ThCr2Si2-type Co₂SrSi₂
functional: GGA-PBEsol
K: 89 GPa
rigidity modulus: 69 GPa
E-modulus: 165 GPa